Q: What does DD-RSH-CAM give for B3NP2 in Imm2 (+3.6% uniaxial strain along [001], other dimensions held)?
A: The theoretical direct gap Eg,dir is 2.070 eV.

Task: estimate the DD-r2SCANH result for rhombohedral F₃GeLi in R3m.
Answer: theoretical direct gap Eg,dir 8.277 eV

Task: estimate the GLLB-SC result for trigonal Be₂HgTe₆Zn₃ in P3m1.
Answer: theoretical direct gap Eg,dir 1.254 eV

Q: What does HSE06 give for rhombohedral Ca₂SSe in R3̄m?
A: The theoretical direct gap Eg,dir is 4.000 eV.